Simulation summary

formula & symmetry & theory & result \\
\hline
CrMo2Co6Zn3 & Cmmm, No. 65 & r2SCAN meta-GGA & density of states N(E) averaged over approximately EF ± 0.4 eV 0.796 states/eV per atom \\
MnCoRuSn & Pmmm, No. 47 & HSEsol & density of states N(E) averaged over approximately EF ± 0.4 eV 0.417 states/eV per atom; spin polarization P close to the Fermi level -25.77 %; ω_max(Γ) of the simulation cell 270.5 1/cm; maximum local spin moment 4.112 μB \\